Simulation summary

1. InCu₂ScO₄ (space group P-3m1), (11-20) slab, 6.4 Å thick film: MACE-MPA-0 (machine-learned potential) surface formation energy 0.86 J m-2
2. AlCu₂ScO₄ (space group P-3m1), (11-20) slab, 6.0 Å thick film: AM05 (remark: doubtful: it includes the strain energy of another functional's geometry) surface formation energy 1.11 J m-2
3. MgCdTe2 (space group I-42d), (110) surface, 4.6 Å film: DFT (LDA) (remark: doubtful: it includes the strain energy of another functional's geometry) surface formation energy 0.40 J m-2
4. IrCoGeSi (space group P21), (001) surface, 9.4 Å film: DFT-r2SCAN surface formation energy 1.44 J m-2
5. α-cristobalite GeO2 (space group P41212), (100) surface, 7.4 Å film: DFT-PBE surface formation energy 0.42 J m-2
6. TaWSi4 (space group Cmmm), (010) surface, 15.9 Å film: DFT-PBEsol surface formation energy 2.49 J m-2
7. Sn₂AgMg₂ (space group I4₁/amd), (001) slab, 15.7 Å thick film: PET-OMat-S (machine-learned potential) surface formation energy 0.55 J m-2
8. tetragonal Zr₂Cu, (001) slab, 5.5 Å thick film: DFT-r2SCAN surface formation energy 2.19 J m-2
9. CsCl-type InPd, (110) slab, 13.8 Å thick film: DFT-PBEsol surface formation energy 0.96 J m-2
10. FeNiB2 (space group P21/m), (010) surface, 9.0 Å film: PW91 (remark: doubtful: it includes the strain energy of another functional's geometry) surface formation energy 2.83 J m-2
11. w-boron nitride, (10-10) slab, 13.2 Å thick film: non-SCC DFTB+LJ (tight binding) surface formation energy 1.16 J m-2
12. PdPt (space group I4₁/amd), (110) slab, 9.8 Å thick film: PET-OMAD-S (machine-learned potential) surface formation energy 2.04 J m-2